{"formula": "triclinic RbLi2BiBr3Cl3", "sg": "P1", "case": "(100)-plane biaxial strain: +1%, cell clamped out of plane", "xc": "r2SCAN meta-GGA", "remark": "without LO-TO splitting", "maximum zone-center phonon frequency (no LO-TO splitting) [cm^-1]": 273}
{"formula": "trigonal InGa5PSb5", "sg": "P3m1", "xc": "PET-MAD-S 1.6 (machine-learned potential)", "average κ_L at room temperature [W/m·K]": 10.01, "lattice thermal conductivity perpendicular to the c axis at room temperature [W/m·K]": 11.28, "phonon thermal conductivity along the c-axis at room temperature [W/m·K]": 7.465, "direction-averaged lattice contribution to the thermal conductivity at room temperature with every element isotopically pure [W/m·K]": 10.13}
{"formula": "cubic Y6LuScO2", "sg": "Fm-3m", "xc": "rVV10", "volume [Å³/atom]": 24}
{"formula": "rhombohedral Pb2HfSnO6", "sg": "R3", "xc": "r2SCAN meta-GGA", "remark": "without LO-TO splitting", "maximum zone-center phonon frequency (no LO-TO splitting) [cm^-1]": 656}
{"formula": "NaLi2BiBr6", "sg": "R-3", "case": "+2.25% biaxial strain in the (0001) plane, other dimensions held", "xc": "r2SCAN meta-GGA", "computed smallest direct gap [eV]": 3.845}
{"formula": "monoclinic Mo3WO12", "sg": "Cm", "case": "biaxial ε_∥ = -2.4%, (001) plane", "xc": "GGA-PBEsol", "computed energy band gap [eV]": 0.6}
{"formula": "tetragonal Sc3Ti3W2Zn4", "sg": "I4/mmm", "xc": "r2SCAN meta-GGA", "remark": "doubtful: the cell and its end members may not have kept one structure", "mixing enthalpy with respect to P4/mmm Ti3WZn2 and P4/mmm Sc3WZn2 [meV atom⁻¹]": 15.20}
{"formula": "Co4AlIn2Ge", "sg": "Pmmm", "case": "+1.5% biaxial strain in the (001) plane", "xc": "r2SCAN meta-GGA", "min. optical phonon freq. at Γ (imag. as negative) [cm^-1]": 74.59}